Simulation summary

Formula  Case  Theory  Remark  Adiabatic electron affinity (AEA) [eV]
gaseous Mg(dmap)  name: (1-dimethylamino-2-propoxo)magnesium  ωB97M-V//ωB97X-D3(BJ)  not checked against measurements  0.77
gaseous HfH  name: hafnium monohydride  PBE0-D3(BJ)//ωB97X-D3(BJ)  -  0.45
gaseous NiH2  name: nickel dihydride  B2GP-PLYP-D3(BJ)//ωB97X-D3(BJ)  not checked against measurements; a ground state's spin is unsure; this method's vertical and adiabatic electronic energies are in an impossible order, so at least one is poor  2.33